First-principles data

DFT (LDA) gives Rb3SeO4H (P-43m) a heat of formation of -1.21 eV atom⁻¹.

hybrid DFT (HSE06) gives W2CoNi (Pmm2) a heat of formation of 0.35 eV atom⁻¹.

hybrid DFT (HSE06) gives Sr2PdPtH8 (C2/m) a heat of formation of -0.54 eV atom⁻¹.

HSE06+D3(BJ) gives NaSbS3 (Cmc21, no. 36) a heat of formation of -0.50 eV atom⁻¹.